When a S dopant on an O site in Ba2ScIrO6 [Fm-3m, #225] (1 out of 18) is calculated with r²SCAN, the substitution energy is 3.52 eV.